Within rev-vdW-DF2, the reaction Ru(C2H5)Cp(CO)2(g) + 71/8 O2(g) → Ru(s) + 9 CO2(g) + 13/4 H2(g) + 7/4 H2O(g) (remark: this method missed its lab check, putting depositions too far uphill) is found to have an electronic reaction energy of -36.40 eV, a reaction free energy with each gas at 1 bar (200 °C) of -38.81 eV, a reaction free energy with each gas at 1 bar (300 °C) of -39.24 eV and a reaction free energy with each gas at 1 bar (400 °C) of -39.69 eV. a SnSSe/ZrS2 van der Waals bilayer midway between AbC AbC and AbC BcA stacking, upper SnSSe layer with Se facing ZrS2, S facing vacuum and Sn in between (stacking sequence read from the bottom up, capital letters denote anions, lattice-matched by strain) was studied in rev-vdW-DF2 (remark: not checked against measurements; sensitive to the choice of valence shells), where its energy relative to AbC AbC stacking equals 20.45 meV per unit cell and its interlayer spacing between the facing atomic planes equals 3.125 Å. CH3O adsorbed on Rh(111) precovered with 11.9 F per nm² (1.01 nm² cell) was studied in r²SCAN+rVV10//rev-vdW-DF2 (remark: the same calculation in rev-vdW-DF2 missed its lab check on clean surfaces; the slab's lower magnetic state isn't used), where its formation energy (against CH4(g), H2O(g) and H2(g)) equals 1.05 eV and its change in adsorption energy from the clean surface (positive if weaker) equals 0.25 eV. Within r2SCAN, Ru-site Ti at the commensurate RuAl(110)/TiN(111) heterointerface, N-terminated on the TiN side (one impurity atom per 1.64 nm², near-coincidence match of 13:21 surface cells, in-plane rotation 11.3°, misfit accommodated by straining TiN 1.7% and -1.2%) (remark: this method missed its lab check; an idealized interface, with no sites tried inside the TiN; the host has moments that may be an artifact) is found to have a Rice-Wang change in the work of separation per solute atom (negative if embrittling) (solute on the TiN fracture surface) of -0.89 eV and a change in the work of separation per area (solute on the TiN fracture surface) of -0.09 J/m². the reaction H2O* + Br* → HBr* + OH* on Mo(321) precovered with 6.3 Br per nm² (1.11 nm² cell) was studied in rev-vdW-DF2 (remark: the saddle has no imaginary mode on a rigid slab; the saddle is mainly another motion than the bond's breaking), where its O-H distance in the transition state (breaking bond) equals 1.79 Å, its H-Br distance in the transition state (forming bond) equals 1.47 Å, its net Bader charge on the adsorbate in the transition state equals -0.59 e and its zero-point correction to the forward barrier equals -0.10 eV. Within DD-PBE0 on HSE06 geometries, Ge on the Al site paired with a missing N atom (Ge_Al–v_N) in aluminium nitride (charge -1, spin 1/2, about Cs symmetry, nucleus: Al with 3 N at 1.94 to 1.98 Å, with the most spin) (remark: this charge is never the stable one; the isotropic part lacks core polarization) is found to have an isotropic ²⁷Al hyperfine coupling a of 39.0 MHz and an axial ²⁷Al hyperfine coupling b (A∥ = a + 2b) of 8.53 MHz. Within DD-PBE0 on HSE06 geometries, Al on the Hf site paired with interstitial Cu (Al_Hf–Cu_i) in baddeleyite-type hafnium(IV) oxide (charge -1, spin 1/2, about C1 symmetry, nucleus: O with 1 Al at 1.89 Å, 1 Cu at 1.95 Å and 2 Hf at 2.12 to 2.16 Å, 1.95 Å from the atom with the most spin) (remark: this charge is never the stable one; the sign means little, as η is near 1) is found to have a quadrupole coupling eQVzz/h of ¹⁷O of -1.90 MHz. Within rev-vdW-DF2, Me-amd loss from adsorbed Zn(Me-amd)(C2H5) on Co(0001), giving adsorbed Zn(C2H5) and adsorbed Me-amd (Me-amd: N,N'-dimethylacetamidinate) (remark: this method missed its lab check; no saddle, as the path falls straight to the products; a reactant or product has no intact minimum) is found to have an energy of the proposed path's top relative to the gas-phase reactant of -2.27 eV.